First-principles data

film of Th3P4-type Th3Sb4(110) on monoclinic SrAl4O7(001) by r2SCAN+rVV10 with HSE06 band edges -> barrier height for holes going from the film to the substrate 4.55 eV, barrier height for electrons going from the substrate to the film -0.910 eV
film of cubic CdTe(110) on tetragonal AgGaSe2(101) by r2SCAN+rVV10 with HSE06 band edges -> barrier height for holes going from the film to the substrate 0.365 eV, barrier height for electrons going from the substrate to the film 0.268 eV
film of defect chalcopyrite ZnIn2Te4(100) on pyrite-type RuSe2(100) by r2SCAN+rVV10 with HSE06 band edges -> barrier height for holes going from the film to the substrate 0.499 eV, barrier height for electrons going from the substrate to the film 0.719 eV
film of perovskite GdScO3(001) on cubic ZnSe(110) by r2SCAN+rVV10 with HSE06 band edges (remark: 4f levels left out) -> barrier height for holes going from the film to the substrate -1.34 eV, barrier height for electrons going from the substrate to the film 2.60 eV
film of pyrite-type RuTe2(111) on hexagonal BaAgP(0001), coincidence cell 2 by r2SCAN+rVV10 with HSE06 band edges -> barrier height for holes going from the film to the substrate -1.13 eV, barrier height for electrons going from the substrate to the film -1.17 eV
Fd-3m CoAl2O4(111) on P63/mmc WSe2(0001) by r2SCAN+rVV10 with HSE06 band edges -> barrier height for holes going from the film to the substrate -1.72 eV, barrier height for electrons going from the substrate to the film 1.95 eV
film of orthorhombic AlTaO4(010) on cubic InSb(110) by r2SCAN+rVV10 with HSE06 band edges -> barrier height for holes going from the film to the substrate -2.75 eV, barrier height for electrons going from the substrate to the film 2.14 eV
film of cubic CuCl(110) on TiO2(110) [P42/mnm] by r2SCAN+rVV10 with HSE06 band edges -> barrier height for holes going from the film to the substrate 1.86 eV, barrier height for electrons going from the substrate to the film 0.849 eV
film of rhombohedral Ge4As2Te7(0001) on rhombohedral Bi2Te2Se(0001), coincidence cell 2 by r2SCAN+rVV10 with HSE06 band edges -> barrier height for holes going from the film to the substrate 0.712 eV
film of orthorhombic BaPbO3(001) on cubic BaZrO3(110) by r2SCAN+rVV10 with HSE06 band edges -> barrier height for holes going from the film to the substrate 0.238 eV, barrier height for electrons going from the substrate to the film -3.92 eV
film of trigonal GeO2(10-11) on rhombohedral Al2O3(01-12) by r2SCAN+rVV10 with HSE06 band edges -> barrier height for holes going from the film to the substrate -0.0832 eV, barrier height for electrons going from the substrate to the film -2.85 eV
film of tetragonal PbTiO3(100) on cubic Ge(110), coincidence cell 2 by r2SCAN+rVV10 with HSE06 band edges -> barrier height for holes going from the film to the substrate -1.91 eV, barrier height for electrons going from the substrate to the film 0.279 eV
film of cubic GaN(110) on α-CdP2(100) by r2SCAN+rVV10 with HSE06 band edges -> barrier height for holes going from the film to the substrate -1.05 eV, barrier height for electrons going from the substrate to the film -0.164 eV
R-3m Sr2NI(0001) on Fm-3m Be2C(111) by r2SCAN+rVV10 with HSE06 band edges -> barrier height for holes going from the film to the substrate -1.92 eV, barrier height for electrons going from the substrate to the film -1.03 eV
film of rhombohedral Ga7Te10(01-12) on cubic InP(110) by r2SCAN+rVV10 with HSE06 band edges -> barrier height for holes going from the film to the substrate 0.191 eV, barrier height for electrons going from the substrate to the film 0.297 eV
film of InSe(0001) [P-6m2] on triclinic Bi4O7(010) by r2SCAN+rVV10 with HSE06 band edges -> barrier height for holes going from the film to the substrate -0.675 eV, barrier height for electrons going from the substrate to the film -1.66 eV
film of rhombohedral KErTe2(10-14) on cubic GaAs(110) by r2SCAN+rVV10 with HSE06 band edges (remark: 4f levels left out) -> barrier height for holes going from the film to the substrate -0.212 eV, barrier height for electrons going from the substrate to the film 0.128 eV
film of orthorhombic antiperovskite Sr3SiO(010) on cubic MgS(100) by r2SCAN+rVV10 with HSE06 band edges -> barrier height for holes going from the film to the substrate 3.37 eV, barrier height for electrons going from the substrate to the film 0.215 eV
F-43m ZnS(110) on Pnnm RuAs2(010) by r2SCAN+rVV10 with HSE06 band edges -> barrier height for holes going from the film to the substrate -0.602 eV, barrier height for electrons going from the substrate to the film 1.80 eV
film of cubic PbS(111) on orthorhombic K2Se3(110) by r2SCAN+rVV10 with HSE06 band edges -> barrier height for holes going from the film to the substrate 0.686 eV, barrier height for electrons going from the substrate to the film -0.354 eV
P42/mnm FeF2(001) on Fm-3m SrSe(100) by r2SCAN+rVV10 with HSE06 band edges -> barrier height for holes going from the film to the substrate 0.0364 eV, barrier height for electrons going from the substrate to the film 0.807 eV
film of orthorhombic FeP2(010) on rhombohedral Al2O3(0001) by r2SCAN+rVV10 with HSE06 band edges -> barrier height for holes going from the film to the substrate 1.38 eV, barrier height for electrons going from the substrate to the film -5.21 eV
film of antiperovskite Na3OCl(110) on tetragonal CuGaTe2(110) by r2SCAN+rVV10 with HSE06 band edges -> barrier height for holes going from the film to the substrate -1.42 eV, barrier height for electrons going from the substrate to the film 1.04 eV
film of tetragonal TmOI(001) on cubic Ge(100) by r2SCAN+rVV10 with HSE06 band edges (remark: 4f levels left out) -> barrier height for holes going from the film to the substrate -2.17 eV, barrier height for electrons going from the substrate to the film 1.17 eV